First-principles data

| formula | symmetry | system | theory | remark | result |
|---|---|---|---|---|---|
| gas-phase reaction [MgBr2]2 → 2 MgBr2 | - | - | a collision-limit estimate on r²SCAN-D4//PBE0-D3(BJ) | not checked against measurements | upper-limit estimate of log10(k_∞ / s⁻¹) at T = 200 °C -0.8; upper-limit estimate of log10(k_∞ / s⁻¹) at T = 300 °C 2.3; upper-limit estimate of log10(k_∞ / s⁻¹) at T = 400 °C 4.5 |
| reaction 13/6 TaSi2(s) + Ta(CH3O)5(g) → 5/2 SiO2(s) + 11/6 SiC(s) + 19/6 TaC(s) + 15/2 H2(g) | - | - | optB88-vdW//rev-vdW-DF2 | this method missed its lab check, putting depositions too far uphill | E_elec(products) − E_elec(reactants) -9.83 eV; Gibbs free energy of reaction at 200 °C and 1 bar partial pressure of each gas -14.10 eV; Gibbs free energy of reaction at 300 °C and 1 bar partial pressure of each gas -14.65 eV; Gibbs free energy of reaction at 400 °C and 1 bar partial pressure of each gas -15.23 eV |
| amorphous SiO2 with 4.1 OH per nm² | - | tricarbonyl(cycloheptatriene)molybdenum adsorbed on a full inhibitor layer of bis(dimethylamino)dimethylsilane (bound by SiMe2(NMe2)2 + H* → SiC4H12N* + C2H7N; 2.1 per nm²), 1.45 nm² cell, gas at 10 Pa | transition-state theory on HSE06-D3(BJ)//r²SCAN+rVV10 | not checked against measurements; one patch of a glass that a learned potential made; the slab has a lower form; with estimated vibrations | log10 θ_mol,eq (fractional, non-reactive) at 250 °C -6.4 |
| c-silicon | - | substitutional C dopant neighboring a substitutional S dopant, charge +1, spin 1/2, about C3v symmetry, nucleus: Si with 4 Si at 2.36 Å, 7.19 Å from the atom with the most spin, mean of 3 alike | hybrid DFT (HSE06) | sensitive to the k-mesh | spin-up minus spin-down electron count in the atom's Voronoi cell 0.005 electrons; p-orbital spin population in the atom's PAW sphere 0.002 electrons |
| rock-salt LuBi | Fm-3m | r2SCAN structure | r²SCAN + spin-orbit coupling | without dispersion, so weakly bound layers or chains may lie too far apart | Fermi velocity averaged over the Fermi surface 7.57 ×10⁵ m/s |
| MeSH adsorbed on bare TiN(100) | - | molecular adsorption, coverage 0.86 nm⁻² | r²SCAN+rVV10 | - | total Bader charge summed over the adsorbate atoms, net of nuclear charge -0.01 e; Δφ upon adsorption -0.35 eV |
| lead telluride (PbTe) | Fm3̄m, #225 | cleavage along the (110) plane, interlayer spacing 2.31 Å at the cut, mixed Pb/Te termination on both faces | HSE06 on r²SCAN geometries | not checked against measurements | relaxed work of separation W_sep in the 1×1 surface cell (both surfaces combined) 0.661 J/m² |
| Cl-doped amorphous Ga-Zn-O (one Cl_O, Ga:Zn = 1:5) | - | O site, d(O–Zn) = 1.82, 2.05, 2.12, 2.18 Å in the pristine structure | HISS | a learned potential made the glass; not checked against measurements; one site in one model | transition level ε(-/+) measured down from the CBM -0.01 eV |
| splitting of an adsorbed H₂ molecule into 2 H adatoms on O-precovered Rh(111), O coverage 11.9 nm⁻² | - | slab cell with a surface area of 1.01 nm² | rev-vdW-DF2 | not checked against measurements | reaction energy with each species adsorbed separately -0.13 eV |
| gas-phase dissociation MoMeCl5⁺ (rearranged) → MoMeCl4 + Cl⁺ | - | - | ωB97M-V//ωB97X-D3(BJ) | not checked against measurements | energy change on dissociation at 0 K 7.41 eV |
| gas-phase reaction Rh(cod)Cp → Rh(cyclo[CH2CH2CHCHCH2CHCHCH]) + CpH | - | cod: 1,5-cyclooctadiene | ωB97M-V//PBE0-D3(BJ) | this method missed its lab check on main-group barriers; the saddle lies below the separated products | enthalpy of activation at 298 K for a single step 361.9 kJ/mol |
| *SiFCH₃ → *CH₃ + *SiF on the Si-terminated (111) facet of CoSi₂ | - | - | rev-vdW-DF2 | not checked against measurements | reaction energy with each species adsorbed separately 0.17 eV |
| a-HfO₂ with a surface OH coverage of 6.7 per nm² | - | reaction [C6H6N]* + MoO2Cl2 → Cl* + [C6H6N]MoO2Cl at a full inhibitor layer of aniline (bound by aniline + OH* → C6H6N* + H2O; 4.2 per nm²), in-plane cell area 1.19 nm² | optB88-vdW//r²SCAN+rVV10 | not checked against measurements; one patch of a glass that a learned potential made | ΔE, separated reactants → separated products -0.08 eV |
| polar orthorhombic (Pca21) ZrO2 with Y on 6.25% of the cation sites and compensating vacancies on 1.56% of the O sites | - | (111) film at -1% biaxial strain, one quasi-random Zr30Y2O63 cell, single domain, axis 1 the long one and 3 along the polarization as counted from fluorite | DFT (r2SCAN) | not checked against measurements | d33,f (clamped film, out-of-plane) -2.83 pm/V |
| clean Ir(111) | - | C atom (bonded to H and 2 C, and to 2 Ir of the surface; C-C 1.45 to 1.48 Å, C-surface Ir 2.14 to 2.34 Å) of intact adsorbed CoCp2, surface coverage 0.98 nm⁻² | r²SCAN ΔSCF on r²SCAN+rVV10 geometries | not checked against measurements; partly dissociated, with a bond stretched by over 18% | carbon 1s core-electron binding energy shift (ΔCEBE) from C bonded to 4 H in gaseous CH₄, after addition of the work function of the surface without adsorbate -0.53 eV; initial-state (IS) shift of the C 1s core-electron binding energy from that of C attached to 4 H in gaseous CH₄, corrected by adding the adsorbate-free surface's work function 3.94 eV; C 1s binding-energy shift due to final-state effects, relative to carbon bonded to 4 hydrogen atoms in gaseous CH₄, after adding the work function of the surface without adsorbates -4.47 eV |
| Au vacancy on Al-terminated P21/m AuAl(001) | - | ideally cleaved surface, lowest-energy termination, cell angle β = 92° | DFT (r2SCAN) | this method missed its lab check on pure metals' adatoms; its lowest form is Au vacancy plus Al on Au's site plus Au on Al's site; a lower path may exist; may depend on the cell's size; may not be converged with the cell's size; this ideal face wouldn't be stable in equilibrium | migration barrier perpendicular to [010] 1.15 eV; transition-state energy relative to the unreconstructed defect for migration perpendicular to [010] 0.46 eV |